Calculated properties

BaNpO3 (Pm-3m) / the free ion's multiplets / free-ion μ$_{eff}$ of the f ion at room temperature 3.8 μ_B
Gd$_{3}$AlO$_{6}$ (Cmc2$_{1}$, no. 36) / the free ion's multiplets / free-ion μ$_{eff}$ of the f ion at room temperature 7.9 μ_B